Calculated properties

rutile tin(IV) oxide, indium–hydrogen defect pair (In_Sn–H_i), charge +1, spin 1/2, about C1 symmetry, nucleus: Sn with 6 O at 2.04 to 2.09 Å, 4.78 Å from the atom with the most spin
functional: HSE06 hybrid DFT
remark: the isotropic part lacks core polarization
tin-119 hyperfine tensor eigenvalue with the smallest absolute value: 16.4 MHz
A(¹¹⁹Sn) principal value (middle in magnitude): 19.1 MHz
principal ¹¹⁹Sn hyperfine coupling constant of largest magnitude: 19.2 MHz